First-principles data

DFT (r2SCAN) gives CSn (R3m) a lowest optical phonon frequency at Γ (imaginary shown as negative) of 51.54 cm-1.
DFT (r2SCAN) gives La3YSc4Sb4 (I4mm) (+1.8% shear strain between [001] and [100]) a lowest optical phonon frequency at Γ (imaginary shown as negative) of 75.73 cm-1.
DFT (r2SCAN) gives YRu2P2 (I4/mmm) a lowest optical phonon frequency at Γ (imaginary shown as negative) of 96.16 cm-1.
SevenNet-l3i5 (machine-learned potential) predicts that Ba2NiSi3 (Pmm2) has a lowest optical phonon frequency at Γ (imaginary shown as negative) of 57.81 cm-1.